First-principles data

formula & symmetry & functional & result \\
\hline
copper aluminum dioxide & I-42d & N12 & formation enthalpy -1.92 eV per atom \\
NaBe4P3 & R-3m & DFT-PBEsol & hole effective mass m_h* harmonically averaged over directions 0.430 m₀ \\